crystal	space group	functional	energy required to release Te as the elemental solid [eV per Te atom]	mass of tellurium liberated in step 1 relative to initial sample mass [%]
tetragonal thallium indium ditelluride	I4/mcm, #140	r²SCAN+rVV10	0.93	33.0